Cu1 S4 W1 in P2/c, at 4 GPa by HSE06 -> theoretical band gap 0.0 eV
Bi3 In4 Sb1 Sn4 in P-43m, at 1 GPa by HSE06 -> theoretical band gap 0.0 eV
Pd3 V1 in P6_3/mmc, -0.75% biaxial strain in the (0001) plane by r2SCAN -> theoretical band gap 0.0 eV
H1 Ni1 S2 in Pmn2_1, on the lattice of HRhS2 by optB88-vdW -> theoretical band gap 0.0 eV
Ti3Sn in Pm-3m by r2SCAN -> theoretical band gap 0.0 eV
Ga2TeSe2 in P1 by GLLB-SC -> theoretical band gap 2.1 eV
C16H11BrO in P2_1/c, at 1.5 GPa by HISS -> theoretical band gap 2.8 eV
O3 Pb1 Zn1 in R32 by rMS-RPBEl -> theoretical band gap 0.0 eV